Simulation summary

| crystal | symmetry | theory | calculated electronic band gap [eV] |
|---|---|---|---|
| orthorhombic Ru$_{2}$RhNiMg$_{4}$Sb$_{4}$ | I222 | HISS | 0.00 |